Calculated properties

gas-phase dissociative electron attachment e⁻ + YCl2(OiPr) → YCl(OiPr) + Cl⁻ / r²SCAN-D4//ωB97X-D3(BJ) (remark: not checked against measurements) / Eth (thermochemical, 0 K) 1.71 eV
gas-phase dissociative electron attachment e⁻ + GaMe2(acac) → GaMe2 + acac⁻, acac: acetylacetonato / r²SCAN-D4//ωB97X-D3(BJ) (remark: not checked against measurements) / Eth (thermochemical, 0 K) 1.90 eV
gas-phase dissociative ionization e⁻ + Ta(NEt2)2 → Ta(NEt2)⁺ (rearranged) + NEt2 + 2 e⁻ / r²SCAN-D4//ωB97X-D3(BJ) (remark: not checked against measurements; a ground state's spin is unsure) / Eth (thermochemical, 0 K) 9.99 eV
the gas-phase dissociative electron attachment e⁻ + CH2Ph → Ph⁻ + CH2, parent molecule: benzyl radical / PBE0-D3(BJ)//ωB97X-D3(BJ) (remark: not checked against measurements) / Eth (thermochemical, 0 K) 4.34 eV